1. Mg4ZrPt15 in P4/mmm: r²SCAN average volume per atom 15.4 Å³/atom
2. Ba5Ca in P4/mmm: r²SCAN average volume per atom 63.2 Å³/atom
3. Ga2Mg12Pd5 in C2/m: r²SCAN average volume per atom 18.6 Å³/atom
4. LaYGa3 in Cmcm: r²SCAN average volume per atom 24.0 Å³/atom
5. ordered Cs0.5Na0.5PbCl3 in R3: r²SCAN+rVV10 average volume per atom 32.0 Å³/atom
6. ordered BaGa1.5Al0.5 in Cm: r²SCAN average volume per atom 26.1 Å³/atom
7. CoNbPt2 in Pmmn: r²SCAN average volume per atom 14.7 Å³/atom
8. Ba2IClF2 in P4mm: r²SCAN+rVV10 average volume per atom 26.6 Å³/atom
9. Cl6PbPmRb in P-31c: r²SCAN+rVV10 average volume per atom 34.5 Å³/atom
10. CrIn3Ni12 in P4/mmm: r²SCAN average volume per atom 12.2 Å³/atom
11. Ba6Au2AsI3 in C2/m: r²SCAN+rVV10 average volume per atom 41.1 Å³/atom
12. Ir2Si2Zr in P4/nmm: r²SCAN average volume per atom 15.7 Å³/atom
13. NaCaNi in P-3m1: r²SCAN average volume per atom 29.8 Å³/atom
14. Bi6In12Mg in R-3m: r²SCAN+rVV10 average volume per atom 28.5 Å³/atom
15. Cs3Pb4Cl12 in Im-3: r²SCAN+rVV10 average volume per atom 35.8 Å³/atom
16. antiperovskite Ti3InC in Pm-3m: r²SCAN average volume per atom 15.2 Å³/atom